PET-OMAD-S (machine-learned potential) run on In4SbBi3 (Pmma), Pmma order with 25% unlike pairs finished: volume = 28.7 Å3/atom
PBE+D3(BJ) run on HfSTe (P-6m2, no. 187) finished: volume = 24.5 Å3/atom